Formula & Symmetry & System & Functional & Conduction-band effective mass [m0] \\
\hline
Al3 Ga1 O6 & R3 & under biaxial strain of -0.75% in the (11-20) plane & PBEsol & 0.38 \\